DFT results

trigonal MnIr$_{3}$Al$_{2}$ in P-3m1, #164, at 10 GPa
functional: PBEsol
theoretical E$_{gap}$: 0.0 eV

rhombohedral ZnIn$_{2}$Se$_{4}$ in R3m, #160, +3% biaxial strain in the (0001) plane
functional: HSE06+D3
out-of-plane strain ε$_{⊥}$ for the (0001) orientation: -2.506 %